Computed values

Calculations on NaSbMn2O6 (P4mm, tetragonal) with DFT (r2SCAN) yield a largest atomic spin magnetic moment of 2.870 μB.

With DFT (PBEsol), we obtain for SnP (F-43m) an atomic volume of 28.6 Å^3/atom.

With DFT (PBEsol), we obtain for BaPd2Bi2 (P4/mmm) a mass density of 9.581 g/cc, an average nearest-neighbor distance of 2.945 Å, a lattice constant a of 4.586 Å, a c-axis length of 6.331 Å and a mean bond length between the Bi site and its 6 nearest neighbours of 2.907 Å.

Calculations on SrAg2Si2 (I4/mmm, tetragonal) (at a pressure of 4 GPa) with WC yield a density of states within about 0.2 eV of the Fermi energy of 0.283 states/eV per atom.

With DFT (PBEsol), we obtain for CdPbP2 (R3m, rhombohedral) an E_f of 0.14 eV atom⁻¹.

With PW91, we obtain for TiIrPd2Si4 (Pm, monoclinic) a density of states within about 0.2 eV of the Fermi energy of 0.297 states/eV per atom.

With MACE-MPA-0 (machine-learned potential), we obtain for Na4NCl (P-6m2, hexagonal) (remark: doubtful: it includes the strain energy of another functional's geometry) an E_f of -0.34 eV atom⁻¹.

With DFT (r2SCAN), we obtain for mercury gallium sulfide (Ama2, orthorhombic) (biaxial ε∥ = +1.2%, (001) plane) a lattice constant a of 7.863 Å, a cell parameter along the b axis of 7.901 Å, a c-axis length of 10.47 Å, a mass density of 4.784 g/cc, an average nearest-neighbor distance of 2.310 Å and a distance from sulfur to the closest atom in its first coordination shell of 2.221 Å. Experimentally, unstrained HgGa2S4 (defect chalcopyrite, I-4) has a density of 5 g/cm³.